First-principles data

Within HISS, O-vacancy defect in low-density a-InGaZnO4 (5.53 g cm⁻³) (avg. over sites) (remark: a learned potential made the glass; not checked against measurements) is found to have a minimum single-hop barrier for vacancy migration, q = +2 of 0.76 eV.